Computed values

HgMg<sub>2</sub>SSe<sub>3</sub>Zn (Cm), 3 GPa | GGA-PBEsol | calculated minimum direct band gap: 1.348 eV
F<sub>4</sub>Tl<sub>2</sub>Zn (I4/mmm) | r²SCAN | calculated minimum direct band gap: 4.025 eV